Computed values

r2SCAN gives the (11-20) surface of NaSe [P63/mmc] (11.6 Å film) a surface energy γ of 0.4 J m⁻².
HISS gives the (11-20) surface plane of ordered Rb0.8K0.2H [R-3m] (t_film = 8.3 Å) (remark: doubtful: it includes the strain energy of another functional's geometry) a surface energy γ of 0.3 J m⁻².
PBEsol predicts that the (100) surface plane of ordered Cd0.8Hg0.2Se [I-4m2] (t_film = 4.3 Å) has a surface energy γ of 0.3 J m⁻².
r2SCAN gives the (010) surface plane of AuCuF6 [P21/c] (t_film = 11.0 Å) a surface energy γ of 0.5 J m⁻².
r2SCAN+SOC predicts that the (100) surface of In2AlN2As [Imm2] (3.7 Å film) has a surface energy γ of 0.7 J m⁻².
TM predicts that the (10-11) surface plane of CaSnO3 [R-3] (t_film = 18.2 Å) (remark: doubtful: it includes the strain energy of another functional's geometry) has a surface energy γ of 1.5 J m⁻².
PBEsol gives the (100) surface plane of ordered PbS0.5Se0.25Te0.25 [C2/m] (t_film = 21.1 Å) a surface energy γ of 0.5 J m⁻².
r2SCAN+D3(BJ) gives the (110) surface plane of TiMoSn [I4/mmm] (t_film = 4.4 Å) (remark: doubtful: it includes the strain energy of another functional's geometry) a surface energy γ of 1.9 J m⁻².
HSE06 gives the (100) surface of Sc2Pt5Zn [Pbam] (11.1 Å film) (remark: doubtful: it includes the strain energy of another functional's geometry) a surface energy γ of 2.1 J m⁻².
HSE06 gives the (10-11) surface plane of Mg4Zn3 [P63/m] (t_film = 7.7 Å) (remark: doubtful: it includes the strain energy of another functional's geometry) a surface energy γ of 0.8 J m⁻².
MS-PBEl predicts that the (0001) surface plane of ScPd2In2 [P-3m1] (t_film = 5.5 Å) has a surface energy γ of 1.0 J m⁻².
r2SCAN predicts that the (110) surface plane of La2IrPd [P4/mmm] (t_film = 7.6 Å) has a surface energy γ of 0.9 J m⁻².
PBEsol gives the (001) surface plane of Au12Ge [Im-3] (t_film = 11.5 Å) a surface energy γ of 1.0 J m⁻².
MACE-MPA-0 (machine-learned potential) predicts that the (100) surface of ScZrS [P4/nmm] (9.0 Å film) has a surface energy γ of 1.2 J m⁻².
PET-MAD-S 1.6 (machine-learned potential) predicts that the (110) surface plane of LiTaIrAl [F-43m] (t_film = 10.8 Å) has a surface energy γ of 2.0 J m⁻².
r2SCAN+rVV10 gives the (010) surface plane of ordered Cd0.5Hg0.5S [Pmc21] (t_film = 21.5 Å) a surface energy γ of 0.3 J m⁻².
PBEsol predicts that the (001) surface plane of Ta5NbMo6 [Immm] (t_film = 20.3 Å) has a surface energy γ of 3.0 J m⁻².
r2SCAN+SOC gives the (001) surface plane of WIr3 [Pmmn] (t_film = 9.6 Å) (remark: doubtful: it includes the strain energy of another functional's geometry) a surface energy γ of 3.0 J m⁻².
r2SCAN predicts that the (100) surface plane of AgInS2 [Pna21] (t_film = 10.5 Å) has a surface energy γ of 0.4 J m⁻².
r2SCAN+D3(BJ) predicts that the (0001) surface plane of Sr3IrN3 [P63/m] (t_film = 10.5 Å) has a surface energy γ of 0.9 J m⁻².
PET-MAD-S 1.6 (machine-learned potential) predicts that the (110) surface plane of K2ZrF6 [C2/c] (t_film = 11.3 Å) has a surface energy γ of 0.4 J m⁻².
PET-OMat-S (machine-learned potential) predicts that the (11-20) surface plane of SrZnGa [P63/mmc] (t_film = 9.1 Å) has a surface energy γ of 0.8 J m⁻².
HSE06 gives the (10-10) surface plane of Sc3RuPt2 [P-3m1] (t_film = 7.9 Å) (remark: doubtful: it includes the strain energy of another functional's geometry) a surface energy γ of 1.7 J m⁻².
MS-B86bl gives the (110) surface plane of Heusler NdCu2In (t_film = 4.7 Å) (remark: doubtful: it includes the strain energy of another functional's geometry) a surface energy γ of 0.7 J m⁻².
PBEsol predicts that the (010) surface plane of TiCu2 [Cmcm] (t_film = 4.5 Å) has a surface energy γ of 1.8 J m⁻².
r2SCAN+SOC predicts that the (001) surface of CuGaOS [P21/c] (5.9 Å film) (remark: doubtful: it includes the strain energy of another functional's geometry) has a surface energy γ of 0.7 J m⁻².
PET-MAD-S 1.6 (machine-learned potential) gives the (100) surface plane of K2NaNbSe4 [I-42m] (t_film = 12.0 Å) a surface energy γ of 0.2 J m⁻².
PBEsol predicts that the (010) surface of SrMgH4 [Cmc21] (19.9 Å film) has a surface energy γ of 0.4 J m⁻².
LDA gives the (100) surface plane of CaMgZn2Al [I-4m2] (t_film = 12.6 Å) (remark: doubtful: it includes the strain energy of another functional's geometry) a surface energy γ of 1.0 J m⁻².
PBEsol gives the (010) surface plane of TiNi5 [Cmmm] (t_film = 15.8 Å) a surface energy γ of 2.4 J m⁻².
optB88-vdW gives the (10-10) surface plane of Ta10Ge7 [P-31m] (t_film = 13.4 Å) (remark: doubtful: it includes the strain energy of another functional's geometry) a surface energy γ of 1.8 J m⁻².
LDA gives the (100) surface plane of BaScSi [P4/nmm] (t_film = 11.9 Å) (remark: doubtful: it includes the strain energy of another functional's geometry) a surface energy γ of 1.0 J m⁻².